DFT results

- MoCoNi2 in Cmcm, (001) face, film 6.2 angstroms in thickness: MACE-MPA-0 (machine-learned potential) surface energy 2.34 J/m2
- SrLaCuTe3 in P2_1/m, (010) face, film 6.6 angstroms in thickness: r2SCAN+D3(BJ)-ATM surface energy 0.74 J/m2
- FeCo5Ni2 in I4/mmm, (100) surface, 3.5 Å film: r2SCAN meta-GGA surface energy 2.40 J/m2
- Ca2AlSi in Amm2, (010) face, film 19.9 angstroms in thickness: r2SCAN+D3(BJ)-ATM surface energy 1.08 J/m2
- ordered In0.8Al0.2P0.4Sb0.6 in Imm2, (010) face, film 6.6 angstroms in thickness: DFT (PBEsol) surface energy 0.57 J/m2
- CoPtNi2 in I-4m2, (100) face, film 3.6 angstroms in thickness: DFT (PBEsol) surface energy 2.55 J/m2
- IrZn2Ge in P6_3/mmc, (0001) face, film 16.4 angstroms in thickness: r2SCAN+rVV10 (remark: doubtful: it includes the strain energy of another functional's geometry) surface energy 1.41 J/m2
- Nb8Ir in I4/mmm, (100) face, film 4.8 angstroms in thickness: vdW-DF2 (remark: doubtful: it includes the strain energy of another functional's geometry) surface energy 2.45 J/m2
- Pr2Pt2In in P4/mbm, (100) face, film 3.9 angstroms in thickness: PBEsol+SOC surface energy 1.29 J/m2
- InGaNAs in Cm, (010) surface, 9.2 Å film: rev-vdW-DF2 (remark: doubtful: it includes the strain energy of another functional's geometry) surface energy 0.33 J/m2
- WN2 in P6_422, (10-11) face, film 11.9 angstroms in thickness: r2SCAN meta-GGA surface energy 1.73 J/m2
- Sc3Ru3Ge2Si in P-62m, (10-10) surface, 17.9 Å film: r2SCAN+SOC (remark: doubtful: it includes the strain energy of another functional's geometry) surface energy 2.08 J/m2
- Y5ZrSb6 in C2/m, (010) face, film 6.4 angstroms in thickness: r2SCAN meta-GGA surface energy 1.18 J/m2
- HfZr4Zn in P4/mmm, (110) face, film 8.9 angstroms in thickness: PET-OMat-S (machine-learned potential) surface energy 1.46 J/m2
- VRu3 in Pm-3m, (111) face, film 13.0 angstroms in thickness: PET-OMat-S (machine-learned potential) surface energy 2.10 J/m2
- La3Ti2N6 in I4/mmm, (101) face, film 7.7 angstroms in thickness: SevenNet-0 (machine-learned potential) surface energy 0.89 J/m2